[r²SCAN] Cs2TeO2F4 (C2/m), N on the O site (N_{O}), on 1 of 8 sublattice sites: substitution energy = 4.8 eV
[HSE06] Al3Sc4N7 (Cm), S on the N site (S_{N}) (site 4 of 7), on 1 of 21 sublattice sites (remark: doubtful): substitution energy = 2.6 eV
[PBEsol] Sn2Cd2P3Sb (C2), Se on the P site (Se_{P}) (site 2 of 2), on 1 of 12 sublattice sites (remark: doubtful): substitution energy = -0.2 eV
[PBEsol] Ni7Pt2Fe3 (P4/mmm), Mn on the Ni site (Mn_{Ni}) (next to 4 Fe and 8 Ni), on 1 of 28 sublattice sites: substitution energy = 0.5 eV
[SevenNet-l3i5 (machine-learned potential)] GaMo2C MAX phase, Se on the C site (Se_{C}), on 1 of 8 sublattice sites: substitution energy = 2.4 eV
[BEEF-vdW] Ca3In12Sn (P4/mmm), Mg substituting for In (site 3 of 5), 1 in 24 (remark: doubtful: it includes the strain energy of another functional's geometry): substitution energy = 0.2 eV
[r²SCAN] AuAg2In (P4/mmm), Pb substituting for In, 1 in 8: substitution energy = 0.7 eV
[GAM] MoW7Nb2Ta2 (P3m1), Ti on the Nb site (Ti_{Nb}) (14-fold site), on 1 of 6 sublattice sites: substitution energy = 0.3 eV